Simulation summary

(-111) facet of monoclinic HfO2 bearing 2.3 terminal and 2.3 bridging hydroxyl (OH) groups per square nanometer, reaction MoO2Cl2 → MoO2Cl* + Cl* at a full inhibitor layer of butanethiol (bound by BuSH + OH* → C4H9S* + H2O; 3.8 per nm²), 1.31 nm² periodic slab, gas held at 10 Pa | transition-state theory on HSE06-D3(BJ)//r2SCAN+rVV10 (remark: not checked against measurements; from a constrained structure, not a true saddle; in the adsorbed product the ligand only bridges to the surface; the product can fall back, so it assumes a further step that takes 1 s; the top may be a constrained point on the way into the layer; the top of the way in, as none of the reaction's own was located; with estimated vibrations) | log10 of the net turnover frequency in s⁻¹ at 250 °C, neglecting competing reactions: -0.7 | log10 of the net turnover frequency in s⁻¹ at 400 °C, neglecting competing reactions: -3.4 | log10 of the net turnover frequency in s⁻¹ at 550 °C, neglecting competing reactions: -5.1
dehydrated amorphous SiO2 with 1.4 free OH groups per nm² and strained, exposed Si atoms, reaction [C2H6N]* + Ru(EtCp)2 → EtCp* + [C2H6N]Ru(EtCp) (Ru(EtCp)2 = bis(ethylcyclopentadienyl)ruthenium) at a full inhibitor layer of (dimethylamino)trimethylsilane (bound by SiMe3(NMe2) → SiC3H9* + C2H6N*; 0.7 per nm²), 1.45 nm² periodic slab, gas held at 10 Pa | transition-state theory on ωB97M-V//r2SCAN+rVV10 (remark: not checked against measurements; a higher saddle may lie on the way; from a constrained structure, not a true saddle; one patch of a glass that a learned potential made; the slab has a lower form; with estimated vibrations) | log10 of the net turnover frequency in s⁻¹ at 150 °C, neglecting competing reactions: -46.8 | log10 of the net turnover frequency in s⁻¹ at 250 °C, neglecting competing reactions: -38.5 | log10 of the net turnover frequency in s⁻¹ at 350 °C, neglecting competing reactions: -32.8
clean Cu(110) surface, reaction RuO4 → RuO3* + O*, 1.08 nm² periodic slab, gas held at 10 Pa | transition-state theory on optB88-vdW//r2SCAN+rVV10 (remark: r2SCAN+rVV10 missed its lab check on sticking probabilities; the product can fall back, so it assumes a further step that takes 1 s) | log10 of the net turnover frequency in s⁻¹ at 150 °C, neglecting competing reactions: 3.3 | log10 of the net turnover frequency in s⁻¹ at 250 °C, neglecting competing reactions: 2.7 | log10 of the net turnover frequency in s⁻¹ at 350 °C, neglecting competing reactions: 2.3 | log10 of the net turnover frequency in s⁻¹ at 450 °C, neglecting competing reactions: 2.0
clean W(110) surface, reaction Hf(MeCp)2Me2 → Hf(MeCp)Me2* + MeCp* (Hf(MeCp)2Me2 = dimethylbis(methylcyclopentadienyl)hafnium) at a full inhibitor layer of acetic acid (bound by AcOH → C2H3O2* + ½ H2; 7.4 per nm²), less one molecule per cell,, 1.48 nm² periodic slab, gas held at 10 Pa | transition-state theory on r2SCAN+rVV10 (remark: not checked against measurements; a surface atom is drawn up, over an unknown barrier; from a constrained structure, not a true saddle; its electronic state is in doubt; the final products' energy is unknown; the inhibitors move aside, over an unknown barrier; with estimated vibrations) | log10 of the net turnover frequency in s⁻¹ at 150 °C, neglecting competing reactions: -75.3 | log10 of the net turnover frequency in s⁻¹ at 250 °C, neglecting competing reactions: -61.5 | log10 of the net turnover frequency in s⁻¹ at 350 °C, neglecting competing reactions: -52.1
bare TiN(100) slab, reaction RuCpEt(CO)2 → Ru(C5H5)Et(CO)* + CO* (RuCpEt(CO)2 = dicarbonyl(cyclopentadienyl)(ethyl)ruthenium) at a full inhibitor layer of acetylacetone (enol) (bound by Hacac → C5H7O2* + ½ H2; 3.4 per nm²), less one molecule per cell,, 1.78 nm² periodic slab, gas held at 10 Pa | transition-state theory on rev-vdW-DF2//r2SCAN+rVV10 (remark: not checked against measurements; an unconfirmed saddle; its electronic state is in doubt; the product can fall back, so it assumes a further step that takes 1 s; with estimated vibrations) | log10 of the net turnover frequency in s⁻¹ at 150 °C, neglecting competing reactions: -28.1 | log10 of the net turnover frequency in s⁻¹ at 250 °C, neglecting competing reactions: -25.8 | log10 of the net turnover frequency in s⁻¹ at 350 °C, neglecting competing reactions: -24.3
clean Ru(0001) surface, reaction Ru(tmm)(CO)3 → C7H5O3Ru* + H* (by C-H scission; Ru(tmm)(CO)3 = tricarbonyl(trimethylenemethane)ruthenium) at a full inhibitor layer of dichlorodimethylsilane (bound by SiMe2Cl2 → SiC2H5Cl2* + ½ H2; 2.5 per nm²), 1.57 nm² periodic slab, gas held at 10 Pa | transition-state theory on optB88-vdW//r2SCAN+rVV10 (remark: not checked against measurements; a higher saddle may lie on the way; an unconfirmed saddle; may include the layer's own decomposition; other bonds change too; the true top may be higher; with estimated vibrations) | log10 of the net turnover frequency in s⁻¹ at 150 °C, neglecting competing reactions: 4.2 | log10 of the net turnover frequency in s⁻¹ at 250 °C, neglecting competing reactions: 4.2 | log10 of the net turnover frequency in s⁻¹ at 350 °C, neglecting competing reactions: 4.1